Formula & Space group & System & Theory & Result \\
\hline
AlInP$_2$ & Ima2 & - & r²SCAN+D3(BJ) & energy relative to the P-4m2 order 7.707 meV/atom \\
MoTe2 & - & sheet & PET-OMat-S (machine-learned potential) & lowest optical phonon at the zone centre (negative if imaginary) 114.9 cm⁻¹ \\
InLiS$_2$ & P3m1 & - & SevenNet-l3i5 (machine-learned potential) & formation energy -0.68 eV per atom \\
CdMgSe$_2$ & P3m1 & (11$\bar{2}$0) plane strained biaxially by +1.5% & DFT (PBE) & volume 28.7 Å³ per atom \\